DFT results

When Be on Ga's site next to a vacancy of Ga in wurtzite GaN in P63mc (charge -2, spin 1, about C1 symmetry, nucleus: Ga with 4 N at 1.92 to 1.99 Å, 3.74 Å from the atom with the most spin) is calculated with DD-PBE0 on HSE06 geometries (remark: the isotropic part lacks core polarization), the isotropic hyperfine parameter a(⁶⁹Ga) is -46.5 MHz and the b(⁶⁹Ga) (axial hf term, A∥ = a + 2b) is 0.36 MHz.